Computed values

crystal & space group & system & functional & remark & top zone-centre optical mode [cm-1] \\
\hline
chromium diarsenide & P$\bar{6}$m2, #187 & - & PET-OMat-S+D3(BJ) (machine-learned potential) & without LO-TO splitting & 353 \\
AuNb & Pmma, #51 & constrained to the NbPt lattice & r²SCAN & without LO-TO splitting & 233 \\
CoPtSi & F$\bar{4}$3m, #216 & - & HSEsol & without LO-TO splitting & 400 \\
GeN$_{2}$Na$_{2}$ & I4/mmm, #139 & (100) in-plane biaxial strain of -0.75% & PBEsol & without LO-TO splitting & 964 \\
RbLiBr2 & Immm & at 4.5 GPa & PBEsol & without LO-TO splitting & 449 \\
BeMgZn2S4 & P-42m & -1.5% biaxial strain in the (100) plane & r²SCAN & without LO-TO splitting & 497 \\
Ga2AsSb & Pmm2 & - & r²SCAN & without LO-TO splitting & 258 \\
Hf2MoN3 & Immm & - & r²SCAN & without LO-TO splitting & 563 \\